First-principles data

- Hf4GeSb7 (Pm): DFT (r2SCAN) elastic constant C46 -3.3 GPa